First-principles data

## AgGa3Y2 (space group P3m1)
r²SCAN results
ε″ (interband, 0.5 eV): 9.3
ε″ (interband, 0.75 eV): 16
ε″ (interband, 1 eV): 26
ε″ (interband, 1.25 eV): 35
ε″ (interband, 1.5 eV): 29
ε″ (interband, 2 eV): 32

## TiV2Mo3B4 (space group Amm2)
r²SCAN results
ε″ (interband, 0.5 eV): 90
ε″ (interband, 0.75 eV): 55
ε″ (interband, 1 eV): 43
ε″ (interband, 1.25 eV): 35
ε″ (interband, 1.5 eV): 30
ε″ (interband, 2 eV): 28

## ThCr2Si2-type As2LaPd2
r²SCAN results
ε″ (interband, 0.5 eV): 27
ε″ (interband, 0.75 eV): 29
ε″ (interband, 1 eV): 30
ε″ (interband, 1.25 eV): 23
ε″ (interband, 1.5 eV): 19
ε″ (interband, 2 eV): 12

## IrNi2Sr (space group Pmmn)
r²SCAN results
ε″ (interband, 3 eV): 11
ε″ (interband, 5 eV): 4.9

## Sr3Ga3Al2 (space group Cmcm)
r²SCAN results
ε″ (interband, 0.5 eV): 28
ε″ (interband, 0.75 eV): 22
ε″ (interband, 1 eV): 20
ε″ (interband, 1.25 eV): 25
ε″ (interband, 1.5 eV): 23
ε″ (interband, 2 eV): 25

## Ge5La5Ni2 (space group C2/m)
r²SCAN results
ε″ (interband, 0.5 eV): 53
ε″ (interband, 0.75 eV): 42
ε″ (interband, 1 eV): 35
ε″ (interband, 1.25 eV): 26
ε″ (interband, 1.5 eV): 19
ε″ (interband, 2 eV): 16

## Ir2Sr3Zn3 (space group Cmcm)
r²SCAN results
ε″ (interband, 0.5 eV): 39
ε″ (interband, 0.75 eV): 33
ε″ (interband, 1 eV): 26
ε″ (interband, 1.25 eV): 25
ε″ (interband, 1.5 eV): 23
ε″ (interband, 2 eV): 16

## As2GeLa4Te (space group P2/m)
r2SCAN+rVV10 results
ε″ (interband, 0.5 eV): 26
ε″ (interband, 0.75 eV): 16
ε″ (interband, 1 eV): 12
ε″ (interband, 1.25 eV): 9.5
ε″ (interband, 1.5 eV): 8.8
ε″ (interband, 2 eV): 7.6